{"formula": "4H-SiC", "case": "complex formed by C-site N and C-site O (N_C–O_C), 4H polytype, charge 0, spin 1/2, on the hexagonal site of C and the quasi-cubic site of C, about Cs symmetry, nucleus: C with 4 Si at 1.87 Å, 1.87 Å from the atom with the most spin, mean of 2 alike", "xc": "r2SCAN on HSE06 geometries", "remark": "this charge is never the stable one; in a test radical the isotropic part was over 25% off the all-electron value", "isotropic ¹³C hyperfine coupling a [MHz]": 17.8, "axial ¹³C hyperfine coupling b (A∥ = a + 2b) [MHz]": 3.11}
{"formula": "cubic C", "sg": "Fd-3m, no. 227", "case": "monovacancy (V_C), charge +1, spin 1/2, about C2v symmetry, nucleus: C with 3 C at 1.48 to 1.50 Å, with the most spin, mean of 2 alike", "xc": "DD-PBE0 on HSE06 geometries", "isotropic ¹³C hyperfine coupling a [MHz]": 161, "axial ¹³C hyperfine coupling b (A∥ = a + 2b) [MHz]": 51.6, "net spin on the atom (in its Voronoi cell) [electrons]": 0.482}